Eu2CN2Cl2 (space group C2/m, monoclinic), (010) slab, d_slab = 10.3 Å by GGA-PBEsol → surface energy 0.47 J/m^2
ordered LiIn0.5Ga0.5Se2 (space group I-4, tetragonal) by LC-ωPBE → calculated largest spacing between adjacent energy levels near the Fermi level 7.698 eV, calculated ε(lowest unoccupied) − ε(highest occupied) 7.698 eV
In4N3P (space group Pm, monoclinic), S_N defect (site 2 of 3), substituted fraction x = 1/12 by r²SCAN → substitution energy E_sub -0.93 eV
Sr3Co2O4Cl2 (space group I4/mmm, tetragonal), (101) slab, d_slab = 7.6 Å by r2SCAN+rVV10 (remark: doubtful: it includes the strain energy of another functional's geometry) → surface energy 0.98 J/m^2
Ti3Cu3O (space group Fd-3m) by GGA-PBEsol → E_form -0.91 eV per atom
V2Ru2Ga (space group Cmcm), (010) surface, 10.6 Å film by WC (remark: doubtful: it includes the strain energy of another functional's geometry) → surface energy 3.33 J/m^2
CdSe (space group R3m), neutral Cd vacancy (site 1 of 3), 42-atom cell by r²SCAN → average outward breathing displacement of the defect's nearest neighbours -0.176 Å, maximum host-atom displacement Δr_max 0.185 Å
yttrium oxyselenide (space group I4/mmm, tetragonal) by HSE03+SOC → volume 17.6 Å3/atom